{"compound": "Cu₂InAlSe₂S₂", "space_group": "C2", "method": "r2SCAN", "electronic permittivity": 7.67, "ionic permittivity": 2.49, "refractive index": 2.77, "birefringence": 0.022, "reflectance below the gap": 0.220, "electronic polarisability [Å³ per formula unit]": 28.1}
{"compound": "K₂CrOF₅", "space_group": "Cmcm", "method": "HSE06", "electronic permittivity": 2.20, "refractive index": 1.48, "birefringence": 0.054, "reflectance below the gap": 0.038, "electronic polarisability [Å³ per formula unit]": 9.22}
{"compound": "SiO2", "space_group": "P6222", "system": "electrons", "method": "r²SCAN + spin-orbit coupling", "highest power factor over relaxation time (300 K) [×10¹⁰ W/(m K² s)]": 3.1, "highest power factor over relaxation time (600 K) [×10¹⁰ W/(m K² s)]": 8.5, "highest power factor over relaxation time (900 K) [×10¹⁰ W/(m K² s)]": 15}
{"compound": "SrMgF₄", "space_group": "Cmcm", "method": "r2SCAN", "nearest neighbours (Mg–F) [Å]": 1.91, "nearest neighbours (Sr–F) [Å]": 2.47}